{"compound": "•N≡Ga3 dangling bond with an added H, near the interface of Si3N4 on polar-face GaN", "system": "1.1 Å into the GaN from interface 2, the N face, (000-1), of GaN against Si3N4", "method": "r²SCAN", "remark": "one site in one model; a lower structure may be missing; not checked against measurements", "passivation reaction energy Er (products minus reactants) using H2 molecules as the reference, with the Fermi level halfway between the GaN band edges [eV]": -2.18}
{"compound": "substitutional carbon (C_O) with additional hydrogen near the a-SiO2/a-InGaZnO4 heterointerface", "system": "2.5 Å into the amorphous InGaZnO4 from interface 2", "method": "HISS", "remark": "one site in one model; includes a wider rearrangement of the stack; an unsure charge correction; the passivant doesn't stay bonded at the defect; not checked against measurements", "DFT reaction energy of passivation against H2 molecules, EF at mid-gap in amorphous InGaZnO4 (negative values exothermic) [eV]": -2.12}
{"compound": "a Ge dangling bond (backed by three Ge) with added H near the interface of GeO2 on Ge(001)", "system": "1.5 Å into the Ge from interface 2", "method": "HISS", "remark": "one site in one model; a lower structure may be missing; not checked against measurements", "passivation reaction energy ΔEr (products minus reactants, H2 molecules as the atom reservoir, EF at mid-gap of Ge) [eV]": -0.73}
{"compound": "V_Si–H complex near the interface of HfSiO4 on Si(001)", "system": "3.1 Å into the Si from interface 1, the upper (001) face of Si against HfSiO4", "method": "HISS", "remark": "one site in one model; includes a wider rearrangement of the stack; the defect moves or rebonds away from this site; not checked against measurements", "passivation reaction energy ΔEr (products minus reactants, H2 molecules as the atom reservoir, EF at mid-gap of Si) [eV]": 0.38}
{"compound": "a Si vacancy with added 3 H near the interface of HfO2 on Si(001)", "system": "3.1 Å into the Si from interface 1, the upper (001) face of Si against HfO2", "method": "r²SCAN", "remark": "one site in one model; includes a wider rearrangement of the stack; its rebonding leaves an atom further out short of a bond; not checked against measurements", "passivation reaction energy ΔEr (products minus reactants, H2 molecules as the atom reservoir, EF at mid-gap of Si) [eV]": -1.63}
{"compound": "near-interface N_Si–H complex in SiO2/Si(001) model 2", "system": "8.3 Å into the Si from interface 1", "method": "r²SCAN", "remark": "one site in one model; the passivant doesn't stay bonded at the defect; not checked against measurements", "passivation reaction energy ΔEr (products minus reactants, H2 molecules as the atom reservoir, EF at mid-gap of Si) [eV]": -0.63}
{"compound": "a regular Si-Si bond with added H near the interface of SiO2 on Si0.75Ge0.25(001) strained to Si", "system": "1.6 Å into the Si0.75Ge0.25 from interface 1", "method": "HISS", "remark": "one site in one model; not checked against measurements", "passivation reaction energy Er (products minus reactants) using H2 molecules as the reference, with the Fermi level halfway between the Si0.75Ge0.25 band edges [eV]": 1.14}
{"compound": "Ti on Si's site with added H near the interface of nitrided SiO2 on the polar faces of 4H-SiC", "system": "3.1 Å into the 4H-SiC from interface 1, the Si face, (0001), of 4H-SiC against nitrided SiO2", "method": "HSE06", "remark": "one site in one model; its depth differs with its charge; not checked against measurements", "passivation energy (negative if exothermic) relative to molecular H2, for EF at the 4H-SiC mid-gap [eV]": 0.29}
{"compound": "O vacancy with added 2 H near the interface of amorphous Al2O3 on SnO(001)", "system": "2.7 Å into the SnO from interface 1", "method": "HISS", "remark": "one site in one model; includes a wider rearrangement of the stack; a lower state of another sort isn't counted; the passivant doesn't stay bonded at the defect; not checked against measurements", "passivation reaction energy Er (products minus reactants) using H2 molecules as the reference, with the Fermi level halfway between the SnO band edges [eV]": 0.27}
{"compound": "N on O's site with added H near the interface of amorphous Al2O3 on β-Ga2O3(-201)", "system": "5.9 Å into the β-Ga2O3 from interface 1", "method": "HISS", "remark": "one site in one model; its depth differs with its charge; not checked against measurements", "passivation reaction energy (negative if exothermic) exchanging atoms with H2 molecules (Fermi level at mid-gap of β-Ga2O3) [eV]": -1.72}
{"compound": "complex of one oxygen vacancy and 2 hydrogen atoms near the interface of Si4O5N2 on Si(001)", "system": "0.6 Å into the Si from interface 2", "method": "HISS", "remark": "one site in one model; a nearby site is lower; a lower state of another sort isn't counted; not checked against measurements", "passivation reaction energy ΔEr (products minus reactants, H2 molecules as the atom reservoir, EF at mid-gap of Si) [eV]": -0.05}